GeSi3O8 (space group Cmmm, orthorhombic) by r²SCAN => calculated widest gap near the Fermi level 4.911 eV, calculated gap between filled and empty levels 4.911 eV
W2Mo2S7Te (space group P3m1, trigonal), S-site As (site 5 of 7), 1/21 substitution by r2SCAN+D3(BJ) (remark: doubtful) => net spin moment of the cell 0.250 μB, largest spin moment on one atom 0.036 μB
NiCo2S4 (nickel cobalt sulphide) (space group I4_1/amd, tetragonal), Co-site Sn, 1/8 substitution by GGA-PBE => density of states within about 0.4 eV of the Fermi level 0.583 states/eV per atom
Na4AgAu3Te2Se2 (space group Fmm2, orthorhombic) by GGA-PBEsol => mean distance from Au to its 12 nearest neighbours 3.035 Å
CrOBr (chromium oxide bromide) (space group Pmmn, orthorhombic), 2D form, 1 monolayer by rev-vdW-DF2 => net magnetic moment 1.0 μB/atom
CrB-type nickel monoboride (001) surface, film thickness 10.4 Å by GGA-PBE => work function 5.2 eV
LaYAl2O6 (space group R32) by GGA-PBE => volume 11 Å³/atom
Lu2TaNbO8 (space group P2) by r²SCAN => hole mass (harmonic mean over directions) 1.780 m_e